DFT results

| crystal | space group | case | method | theoretical band gap [eV] | experiment |
|---|---|---|---|---|---|
| ordered W0.5Mo0.5Se0.75Te1.25 | P3m1 | [0001] axis strained by +2%, remaining dimensions unchanged | rev-vdW-DF2 | 0.4 | - |
| ScInGa2O6 | R3 | ordered, space group R3, 25% unlike pairs | hybrid DFT (HSE06) | 4.5 | - |
| Rb4PtPdC4 | P-3m1 | (0001) biaxial strain, ε = +3% | DFT-PBEsol | 1.2 | - |
| NbCrN | P4/nmm | (001) biaxial strain, ε = -0.5% | DFT (r2SCAN) | 0.0 | - |
| InBiSb4Se6Te3 | - | isolated sheet, biaxial in-plane strain ε = +4.8% | RPBE | 0.6 | - |
| ordered Si0.5Ge2.5N4 | Pm | (001) biaxial strain, ε = -3% | HSE06@PBE | 4.3 | - |
| MgCdZn2O4 | P3m1 | +2.25% uniaxial strain along [11-20] | GW (G₀W₀@PBEsol) | 1.2 | - |
| Ga2S2Se | P-3m1 | P = 2 GPa | rVV10 | 0.0 | - |
| GaS | - | sheet | DFT-PBEsol | 2.5 | - |
| NbTiMoN3 | Amm2 | -1.6% biaxial strain in the (001) plane | DFT (r2SCAN) | 0.0 | - |
| c-HfO2 | - | - | hybrid DFT (HSE06) | 5.4 | HfO2 (phase not stated): band gap = 5.65 eV (indirect) |
| TiPtSi | F-43m | (001) biaxial strain, ε = -1.6% | GW (G₀W₀@PBEsol) | 1.2 | - |